Calculated properties

Task: estimate the TASK result for FeHf2LiO6 (R3, No. 146).
Answer: net magnetic moment μ 0.5 μB/atom

Task: estimate the r2SCAN result for the P2SrZn2(100) surface (I4/mmm, No. 139) (11.7 Å film).
Answer: specific surface energy 0.9 J/m²

Q: What does r2SCAN give for O9Pb2SrTi3 (Pm, No. 6)?
A: The unit-cell parameter a is 5.694 angstrom, the length of lattice vector b is 3.887 angstrom and the length of lattice vector c is 8.817 angstrom.

Task: estimate the r2SCAN+D3(BJ) result for Re substituting for Nb in WNbS4 (P-6m2) (1 in 4).
Answer: unit-cell parameter a 3.219 angstrom, length of lattice vector c 12.26 angstrom, average distance from the dopant site to its 6 nearest neighbors 2.396 angstrom and change in average atomic volume -1.581 %

Q: What does HSE06 give for BiCaI6K (P312, No. 149)?
A: The unit-cell parameter a is 7.998 angstrom, the length of lattice vector c is 7.798 angstrom, the density is 4.035 g/cm^3, the average nearest-neighbor distance ⟨d_NN⟩ is 3.151 angstrom and the shortest interatomic distance d_min is 3.088 angstrom.

Q: What does PBEsol give for a thin (010)-oriented layer of Nb3Ru (about 9 Å thick ({110} on the underlying cubic axes))?
A: The work function is 4.5 eV.

Task: estimate the PBE0 result for a neutral In vacancy (site 2 of 2) in Sc3In3Ga2N8 (C2/m) (48-atom cell).
Answer: calculated highest occupied to lowest unoccupied eigenvalue gap 0.000 eV, net spin magnetic moment per cell 3 Bohr magnetons and largest atomic spin magnetic moment 0.507 Bohr magnetons

Task: estimate the PBEsol result for the lead sulfide(11-20) surface (P63/mmc, No. 194) (8.1 Å film).
Answer: average nearest-neighbor distance ⟨d_NN⟩ 2.752 angstrom, film thickness t from the outermost nuclear positions 5.948 angstrom and shortest interatomic distance d_min 2.741 angstrom

Task: estimate the PBEsol result for a neutral Vac_Ba center in Ba2Ga7In (P-4m2, No. 115) (30-atom cell).
Answer: electronic DOS in a window of about ±0.4 eV centered on the Fermi energy 0.308 states/eV per atom

Q: What does r2SCAN give for a neutral Mn vacancy in NbMnRh6 (P4/mmm) (32-atom cell)?
A: The electronic DOS in a window of about ±0.4 eV centered on the Fermi energy is 0.917 states/eV per atom, the spin polarization ratio near the Fermi energy is 7.96 %, the net spin magnetic moment per cell is 11.83 Bohr magnetons and the largest atomic spin magnetic moment is 3.980 Bohr magnetons.

Q: What does HSE06 give for a neutral Vac_Cs center in CsCu3K2Sb2 (R-3m, No. 166) (32-atom cell)?
A: The calculated widest band gap in the vicinity of the Fermi level is 1.191 eV and the calculated highest occupied to lowest unoccupied eigenvalue gap is 0.000 eV.

Task: estimate the PBEsol result for Se substituting for O (site 3 of 3) in Ba2LaRuO6 (P-1) (1 in 24) (remark: not the ground state; doubtful).
Answer: largest atomic spin magnetic moment 1.615 Bohr magnetons